| formula | case | functional | remark | (+6/+4) level relative to the valence band maximum [eV] | (+6/+4) level's depth below the conduction band minimum [eV] |
|---|---|---|---|---|---|
| α-MoO3 | Se_O defect, 4c Wyckoff site, 1 Mo neighbors, mean distance 1.67 Å | HSE06 | a less sure level; an unsure finite-size correction; the host's gap is unsure | 1.40 | 2.12 |